Relaxed structures from a DFT study of B on Ga's site at the Ga core of the 90° Shockley partial in GaAs (F-43m)

They can include metastable forms and reference structures, such as a clean host or a free molecule. Learned potentials proposed many of the starting structures, and made any amorphous part.

The host after the guest has left (288 As and 288 Ga atoms), relaxed in r2SCAN:
576
Lattice="19.6274 -19.6999 0.0151 21.968 19.6999 -0.0305 0 0 16.0337" pbc="T T T"
As 20.439 -16.822 0.03
Ga 22.721 -15.985 0.031
As 15.677 -13.537 0.018
As 22.62 -13.53 0.018
Ga 17.994 -12.714 0.02
Ga 24.896 -12.663 0.009
As 10.976 -10.261 0.024
As 17.965 -10.251 0.013
As 24.875 -10.222 0.003
Ga 20.283 -9.433 0.01
As 20.322 -6.973 0.005
Ga 15.696 -6.164 0.003
Ga 29.51 -6.183 0.008
Ga 8.609 -6.114 0.023
Ga 22.64 -6.145 0.002
As 22.766 -3.686 -0.002
As 29.566 -3.733 -0.002
As 8.534 -3.642 0.03
Ga 3.823 -2.867 0.031
Ga 18.19 -2.876 -0.002
Ga 25.093 -2.855 -0.006
As 18.524 -0.427 -0.002
Ga 20.859 0.429 -0.003
Ga 14.393 0.662 0.002
As 35.448 2.817 0.003
As 7.619 2.901 0.001
As 21.138 2.877 -0.008
Ga 30.601 3.611 0.044
Ga 23.482 3.712 -0.005
Ga 37.754 3.702 -0.002
As 30.601 6.1 0.011
As 16.689 6.189 -0.01
As 23.583 6.168 -0.004
Ga 32.938 6.945 -0.002
Ga 18.999 6.996 -0.009
Ga 25.92 6.976 0.002
As 12.132 9.428 -0.016
As 19.015 9.441 -0.006
As 25.951 9.441 -0.001
Ga 14.435 10.211 0.002
Ga 21.319 10.266 -0.007
Ga 28.279 10.261 0.008
As 14.413 12.638 0.028
As 21.284 12.719 -0.007
As 28.258 12.733 -0.002
Ga 16.693 13.476 -0.023
Ga 23.588 13.543 -0.006
As 23.488 15.998 -0.008
Ga 18.86 16.802 -0.021
Ga 31.887 -3.019 0.146
As 3.491 -0.413 0.114
Ga 1.147 0.422 0.058
Ga 8.013 0.444 0.097
As 32.46 -0.63 0.582
As 34.709 -0.616 1.746
Ga 11.053 0.671 1.785
As 12.217 -3.608 1.89
As 16.981 -16.82 2.026
Ga 19.28 -15.986 2.031
As 19.166 -13.532 2.022
As 26.037 -13.488 2.001
Ga 14.465 -12.755 2.023
Ga 21.467 -12.709 2.02
As 14.462 -10.269 2.016
As 21.436 -10.254 2.011
As 28.299 -10.232 1.991
Ga 30.609 -9.481 1.998
Ga 9.811 -9.411 2.033
Ga 16.795 -9.443 2.019
Ga 23.736 -9.419 2.01
As 30.6 -7.061 2.005
As 16.837 -6.971 2.02
As 23.771 -6.969 2.004
As 9.818 -6.914 2.026
Ga 19.175 -6.157 2.01
Ga 12.165 -6.097 1.961
Ga 26.077 -6.148 1.999
As 5.04 -3.666 2.041
As 19.303 -3.694 2.011
As 26.182 -3.697 1.997
Ga 35.118 -3.029 1.985
Ga 14.635 -2.876 1.966
Ga 21.647 -2.856 1.999
Ga 28.5 -2.903 2.012
As 28.809 -0.45 1.965
As 15.065 -0.42 2.029
As 21.977 -0.409 1.987
Ga 17.438 0.43 1.992
Ga 24.352 0.424 1.954
Ga 39.279 0.425 1.995
As 4.241 2.879 2.02
As 17.69 2.878 1.992
As 24.64 2.873 1.986
As 10.889 3.057 1.958
Ga 34.151 3.562 2
Ga 20.017 3.709 1.993
Ga 27.025 3.655 2.002
Ga 6.481 3.777 1.99
Ga 13.201 3.801 2.023
As 27.089 6.13 1.998
As 34.101 6.068 1.995
As 13.251 6.223 1.993
As 20.119 6.162 1.997
Ga 29.439 6.931 2.029
Ga 8.684 7.045 1.957
Ga 15.563 6.986 2.004
Ga 22.438 6.991 1.999
As 15.573 9.418 2.011
As 22.471 9.448 2
As 29.458 9.422 2.01
Ga 17.865 10.248 2.001
Ga 24.79 10.272 2.001
As 17.827 12.693 2
As 24.766 12.734 2.001
Ga 20.115 13.527 1.996
Ga 27.085 13.568 2.007
As 20.008 15.978 1.989
Ga 22.287 16.817 1.991
As 21.975 19.274 2.004
Ga 32.901 -6.318 2.07
As 32.883 -3.909 2.149
Ga 7.356 -2.788 2.071
Ga 4.683 0.437 2.091
As 31.712 2.781 2.088
As 7.091 -0.324 2.225
Ga 31.115 0.383 2.312
As 11.737 -0.421 3.829
As 38.085 -0.431 3.937
Ga 35.685 0.392 3.918
As 20.438 -16.824 4.033
Ga 22.722 -15.987 4.039
As 15.669 -13.553 4.023
As 22.613 -13.537 4.025
Ga 17.988 -12.726 4.024
Ga 24.897 -12.703 4.022
As 10.977 -10.275 4.031
As 17.965 -10.264 4.018
As 24.862 -10.259 4.012
Ga 13.298 -9.41 4.014
Ga 20.282 -9.441 4.015
Ga 27.153 -9.446 4.001
As 20.324 -6.982 4.008
As 27.159 -7.017 4.005
As 13.318 -6.916 3.998
Ga 29.464 -6.273 4.007
Ga 15.669 -6.123 4.016
Ga 22.638 -6.147 4.005
Ga 8.662 -6.034 4.04
As 29.485 -3.862 4.011
As 36.225 -3.754 4.03
As 22.762 -3.694 3.998
As 15.76 -3.645 4.019
Ga 3.789 -2.875 4.031
Ga 18.146 -2.858 4.003
Ga 25.083 -2.861 4.001
Ga 11.133 -2.841 3.952
As 3.463 -0.417 4.033
As 18.457 -0.407 4.035
As 25.385 -0.417 3.986
Ga 1.132 0.421 4.016
Ga 20.833 0.426 3.992
Ga 27.733 0.358 4.017
As 28.154 2.814 4.026
As 35.405 2.843 3.996
As 14.284 2.9 3.992
As 21.14 2.874 3.991
As 7.549 3.011 4.026
Ga 16.595 3.71 4.005
Ga 23.489 3.7 3.991
Ga 37.739 3.684 3.99
Ga 9.796 3.883 4.025
As 16.676 6.155 4.007
As 23.592 6.162 3.996
As 9.826 6.291 3.966
Ga 32.936 6.927 4.01
Ga 12.13 7.036 4.003
Ga 18.983 6.978 4.002
Ga 25.929 6.979 3.998
As 19.007 9.427 4.003
As 12.128 9.455 4
As 25.966 9.451 4
Ga 14.439 10.209 4.025
Ga 21.309 10.258 4.003
Ga 28.298 10.284 4.01
As 21.271 12.712 4.001
As 28.299 12.772 4.006
Ga 16.682 13.5 4.01
Ga 23.574 13.535 4
As 23.462 15.989 3.997
Ga 18.845 16.818 3.986
As 8.671 -3.521 4.051
Ga 31.743 -3.033 4.13
Ga 14.026 0.462 4.063
Ga 30.57 3.594 4.101
As 30.594 6.087 4.055
As 14.419 12.628 4.054
Ga 8.067 0.631 4.342
As 31.333 -0.664 4.478
Ga 10.271 0.631 5.452
As 28.939 -0.539 5.922
As 10.931 2.954 5.944
As 16.951 -16.83 6.03
Ga 19.259 -16.002 6.034
As 19.153 -13.545 6.031
As 26.031 -13.489 6.04
Ga 14.496 -12.722 6.029
Ga 21.456 -12.72 6.03
As 21.425 -10.264 6.021
As 14.477 -10.249 6.015
As 28.297 -10.229 6.008
Ga 30.604 -9.46 6.02
Ga 9.812 -9.416 6.036
Ga 16.805 -9.434 6.017
Ga 23.724 -9.43 6.014
As 16.844 -6.968 6.005
As 23.753 -6.982 6.012
As 30.597 -7.04 6.023
As 9.821 -6.919 6.04
Ga 19.178 -6.155 6.007
Ga 26.057 -6.168 6.008
Ga 12.164 -6.081 6.023
As 4.997 -3.706 6.027
As 19.301 -3.697 5.995
As 26.141 -3.728 6.009
As 12.218 -3.587 6.032
Ga 21.641 -2.863 5.997
Ga 28.433 -2.911 5.987
Ga 35.063 -2.915 6.025
Ga 7.294 -2.817 6.041
Ga 14.624 -2.794 6.049
As 34.795 -0.459 5.99
As 21.946 -0.414 5.987
Ga 24.279 0.43 5.983
Ga 39.237 0.411 5.965
As 4.219 2.881 6.036
As 17.693 2.868 6.006
As 24.616 2.876 6.001
Ga 20.017 3.696 5.998
Ga 26.987 3.688 6.004
Ga 34.214 3.66 6.04
Ga 13.215 3.757 6.003
As 34.146 6.132 6.014
As 13.253 6.192 5.993
As 20.121 6.153 6.002
As 27.073 6.153 6.01
Ga 8.684 7.044 5.989
Ga 15.556 6.982 6.016
Ga 22.439 6.978 6.001
Ga 29.422 6.953 6.038
As 15.573 9.417 6.029
As 22.468 9.436 6.003
As 29.453 9.436 6.021
Ga 17.867 10.246 6.008
Ga 24.785 10.254 6.004
As 17.831 12.689 6.009
As 24.75 12.713 6.002
Ga 20.113 13.539 6.002
Ga 27.064 13.538 6.004
As 20.006 15.994 5.997
Ga 22.287 16.828 5.999
As 21.981 19.287 5.988
Ga 32.895 -6.27 6.066
As 32.855 -3.854 6.115
As 6.747 -0.403 6.124
Ga 4.467 0.42 6.078
Ga 17.311 0.427 6.056
As 31.885 2.804 6.104
Ga 6.469 3.774 6.052
As 14.914 -0.337 6.177
Ga 32.481 0.397 6.3
As 10.169 -0.396 7.707
Ga 10.803 -2.79 7.935
Ga 27.757 0.381 7.876
As 20.422 -16.828 8.043
Ga 22.703 -15.992 8.046
As 15.672 -13.543 8.037
As 22.61 -13.537 8.036
Ga 17.989 -12.719 8.036
Ga 24.886 -12.671 8.03
As 10.974 -10.272 8.043
As 17.961 -10.257 8.026
As 24.862 -10.232 8.022
Ga 13.304 -9.436 8.023
Ga 20.278 -9.437 8.024
Ga 27.16 -9.42 8.01
As 13.348 -6.957 8.002
As 20.312 -6.979 8.017
As 27.176 -6.988 8.014
Ga 15.693 -6.152 8.013
Ga 29.479 -6.209 8.024
Ga 8.589 -6.13 8.043
Ga 22.628 -6.15 8.015
As 29.505 -3.78 8.006
As 36.214 -3.757 8.018
As 8.498 -3.669 8.049
As 15.821 -3.69 8.001
As 22.741 -3.694 8.009
Ga 3.809 -2.868 8.044
Ga 18.182 -2.872 8.006
Ga 25.059 -2.857 8.002
As 18.525 -0.427 7.989
As 25.382 -0.416 7.977
As 38.219 -0.431 8.008
Ga 20.847 0.426 7.986
Ga 35.886 0.351 8.017
As 28.149 2.83 7.995
As 35.436 2.809 8.025
As 7.619 2.889 8.02
As 21.14 2.873 8.004
As 14.361 3.011 8.008
Ga 23.48 3.705 8.005
Ga 37.738 3.694 8.019
Ga 9.852 3.802 7.958
Ga 16.644 3.768 8.008
As 30.593 6.077 8.034
As 9.831 6.23 7.973
As 16.712 6.198 8.014
As 23.582 6.162 8.01
Ga 32.93 6.929 8.021
Ga 12.128 7.013 7.994
Ga 19.009 7.005 8.008
Ga 25.916 6.972 8.016
As 12.129 9.435 7.997
As 19.023 9.449 8.011
As 25.945 9.435 8.015
Ga 14.428 10.232 8.031
Ga 28.273 10.249 8.026
Ga 21.323 10.271 8.007
As 21.282 12.723 8.005
As 28.244 12.717 8.016
Ga 16.677 13.506 8.008
Ga 23.583 13.544 8.007
As 23.477 15.998 8.002
Ga 18.842 16.81 8.005
Ga 31.79 -3.011 8.141
As 3.461 -0.416 8.118
Ga 1.118 0.416 8.055
Ga 7.884 0.409 8.113
Ga 30.565 3.577 8.07
As 14.399 12.663 8.064
Ga 13.87 0.633 8.264
As 32.218 -0.651 8.489
Ga 11.639 0.633 9.334
As 12.235 -3.573 9.881
As 34.642 -0.51 9.915
As 10.965 2.951 9.929
As 16.979 -16.826 10.043
Ga 19.274 -15.99 10.048
As 19.164 -13.535 10.039
As 26.037 -13.496 10.016
Ga 14.459 -12.763 10.042
Ga 21.463 -12.712 10.037
As 14.459 -10.275 10.033
As 21.43 -10.257 10.029
As 28.299 -10.234 10.005
Ga 30.611 -9.479 10.011
Ga 9.813 -9.406 10.049
Ga 16.792 -9.449 10.032
Ga 23.728 -9.423 10.028
As 30.606 -7.062 10.012
As 16.834 -6.979 10.027
As 23.755 -6.974 10.021
As 9.825 -6.908 10.038
Ga 19.169 -6.162 10.024
Ga 26.06 -6.158 10.015
Ga 12.17 -6.064 9.969
As 19.295 -3.701 10.021
As 26.145 -3.709 10.009
Ga 21.632 -2.86 10.015
Ga 28.453 -2.919 10.009
Ga 35.102 -2.899 10.024
Ga 14.673 -2.819 9.982
As 28.689 -0.463 9.955
As 15.217 -0.407 10.018
As 21.932 -0.411 10.002
Ga 17.503 0.42 10.016
Ga 24.271 0.432 9.975
Ga 39.31 0.42 10.014
As 4.229 2.875 10.032
As 17.721 2.874 10.006
As 24.624 2.876 10.009
Ga 34.16 3.537 10.033
Ga 20.028 3.708 10.011
Ga 27.007 3.67 10.011
Ga 6.474 3.765 9.992
Ga 13.203 3.849 9.972
As 27.082 6.141 10.02
As 34.095 6.051 10.018
As 20.13 6.161 10.011
As 13.27 6.26 10.011
Ga 29.437 6.926 10.045
Ga 8.686 7.043 9.966
Ga 15.576 7.007 10.014
Ga 22.442 6.992 10.014
As 15.583 9.436 10.027
As 22.474 9.449 10.013
As 29.46 9.42 10.028
Ga 17.873 10.261 10.015
Ga 24.789 10.272 10.017
As 17.833 12.703 10.012
As 24.762 12.733 10.015
Ga 20.12 13.533 10.01
Ga 27.078 13.564 10.022
As 20.015 15.981 10.002
Ga 22.293 16.818 10.007
As 22.002 19.275 10.027
Ga 32.886 -6.245 10.1
As 5.027 -3.673 10.054
Ga 7.341 -2.799 10.094
Ga 4.646 0.43 10.11
As 31.703 2.737 10.111
As 32.858 -3.822 10.168
As 7.028 -0.344 10.254
Ga 30.978 0.354 10.309
As 11.771 -0.357 11.659
Ga 11.18 -2.754 11.938
Ga 27.628 0.393 11.94
Ga 35.845 0.39 11.869
Ga 9.832 3.845 11.935
As 15.678 -13.545 12.041
As 22.613 -13.539 12.042
Ga 17.993 -12.719 12.041
Ga 24.898 -12.707 12.032
As 10.976 -10.273 12.047
As 17.966 -10.259 12.034
As 24.859 -10.264 12.028
Ga 27.151 -9.456 12.014
Ga 13.296 -9.405 12.027
Ga 20.282 -9.438 12.032
As 20.319 -6.981 12.026
As 27.152 -7.028 12.017
As 13.318 -6.91 12.005
Ga 29.464 -6.314 12.014
Ga 15.676 -6.137 12.027
Ga 22.632 -6.148 12.024
Ga 8.672 -6.015 12.047
As 29.456 -3.906 11.996
As 15.78 -3.669 12.02
As 22.748 -3.694 12.019
As 36.242 -3.745 12.018
Ga 18.162 -2.868 12.025
Ga 25.066 -2.867 12.013
As 18.546 -0.424 12.041
As 25.317 -0.415 12.005
As 38.204 -0.427 12.001
Ga 1.158 0.423 12.048
Ga 14.064 0.43 11.972
Ga 20.876 0.43 12.033
As 28.142 2.822 12.037
As 35.438 2.836 12.024
As 14.294 2.889 11.95
As 21.149 2.88 12.018
As 7.567 3.003 12.021
Ga 16.593 3.704 11.996
Ga 23.488 3.713 12.013
Ga 37.75 3.695 12.01
As 16.686 6.151 12.012
As 23.594 6.173 12.017
As 9.836 6.266 11.959
Ga 32.937 6.927 12.024
Ga 12.129 7.047 12.005
Ga 18.989 6.977 12.012
Ga 25.929 6.992 12.018
As 19.014 9.426 12.013
As 12.128 9.465 12.017
As 25.969 9.462 12.019
Ga 14.439 10.224 12.033
Ga 21.315 10.259 12.017
Ga 28.302 10.295 12.023
As 21.278 12.712 12.015
As 28.307 12.783 12.019
Ga 16.691 13.513 12.019
Ga 23.579 13.537 12.017
As 23.47 15.99 12.014
Ga 18.869 16.821 12.006
As 20.439 -16.824 12.053
Ga 22.723 -15.99 12.054
As 8.703 -3.501 12.055
Ga 3.797 -2.876 12.05
As 3.489 -0.416 12.083
Ga 30.578 3.579 12.112
As 30.594 6.078 12.074
As 14.423 12.647 12.058
Ga 31.679 -3.035 12.179
Ga 8.057 0.616 12.329
As 31.171 -0.632 12.669
Ga 10.33 0.686 13.299
As 28.888 -0.608 13.775
As 34.858 -0.46 13.909
As 10.923 2.984 13.925
Ga 13.201 3.762 13.918
As 19.161 -13.537 14.049
Ga 14.503 -12.713 14.042
Ga 21.463 -12.715 14.047
As 21.428 -10.26 14.039
As 14.479 -10.241 14.029
As 28.304 -10.235 14.018
Ga 30.609 -9.461 14.04
Ga 9.815 -9.407 14.049
Ga 16.809 -9.433 14.036
Ga 23.727 -9.43 14.03
As 16.847 -6.97 14.025
As 23.754 -6.982 14.028
As 30.606 -7.037 14.042
As 9.826 -6.909 14.05
Ga 19.181 -6.157 14.031
Ga 26.061 -6.182 14.024
Ga 12.168 -6.072 14.029
As 5.016 -3.696 14.045
As 19.31 -3.699 14.023
As 26.134 -3.739 14.022
As 12.22 -3.574 14.03
Ga 28.442 -3.007 13.986
Ga 21.65 -2.86 14.027
Ga 35.095 -2.922 14.008
Ga 7.326 -2.826 14.045
As 15.06 -0.421 14.023
As 21.966 -0.412 14.037
Ga 17.439 0.431 14.03
Ga 24.292 0.441 14.028
Ga 39.324 0.424 13.997
As 17.693 2.877 14.013
As 24.616 2.886 14.024
Ga 20.022 3.707 14.019
Ga 26.984 3.695 14.015
Ga 34.246 3.675 14.042
Ga 6.487 3.776 14.042
As 34.152 6.144 14.029
As 13.254 6.195 13.996
As 20.122 6.16 14.02
As 27.076 6.159 14.027
Ga 8.695 7.035 13.98
Ga 15.558 6.981 14.009
Ga 22.44 6.987 14.021
Ga 29.424 6.962 14.05
As 15.577 9.413 14.031
As 22.471 9.443 14.022
As 29.455 9.444 14.034
Ga 17.872 10.238 14.016
Ga 24.789 10.263 14.024
As 17.842 12.68 14.011
As 24.758 12.722 14.021
Ga 20.124 13.532 14.02
Ga 27.075 13.547 14.019
As 20.025 15.984 14.012
Ga 22.304 16.825 14.021
As 22.037 19.286 14.03
As 16.97 -16.825 14.052
Ga 19.272 -15.994 14.056
As 26.039 -13.488 14.051
Ga 32.906 -6.271 14.074
As 32.878 -3.844 14.119
Ga 14.639 -2.875 14.053
Ga 4.522 0.43 14.122
As 31.918 2.806 14.125
As 4.235 2.885 14.05
As 6.83 -0.403 14.176
Ga 32.599 0.414 14.348
As 10.463 -0.327 15.72
Ga 27.906 0.408 15.931
Ga 35.935 0.373 15.913
Ga 9.831 3.829 15.93
Ga 13.308 -9.431 16.038
Ga 27.176 -9.412 16.022
As 13.346 -6.952 16.015
As 27.201 -6.971 16.03
As 36.239 -3.787 16
As 15.826 -3.7 16.03
Ga 10.856 -2.783 15.975
As 25.5 -0.414 15.96
As 38.246 -0.435 16.004
As 28.189 2.854 15.992
As 14.28 3.039 16
Ga 16.634 3.757 16.017
As 9.83 6.247 15.986
Ga 12.132 7.004 16.003
